DFT results

At the rigid-ion Morse (force field) level, MgZnO2 (P3m1) shows an energy relative to the Pmc21 order of 1.282 meV/atom.